Calculated properties

| Compound | Symmetry | Case | Theory | Remark | Result |
|---|---|---|---|---|---|
| ε-FeSi | P213, no. 198 | neutral Si on the Fe site (Si(Fe)), 32-atom simulation cell | r2SCAN+rVV10 | doubtful: the moment doesn't fit the electron count, so bands are partly filled on this k-mesh | calculated energy separation between the highest filled and lowest empty states 0.000 eV |
| orthorhombic Al2AsBi3Ga2 | Fmm2, no. 42 | - | PET-OMat-S (machine-learned potential) | - | Hill-averaged shear modulus G_H 24.30 GPa; Young's modulus (Voigt–Reuss–Hill average) 61.00 GPa; max. Γ phonon freq. (computed cell) 304.7 cm-1; ΔE_mix vs. P-4m2 GaAlBi2 and P-4m2 GaAlAs2 21.68 meV/atom |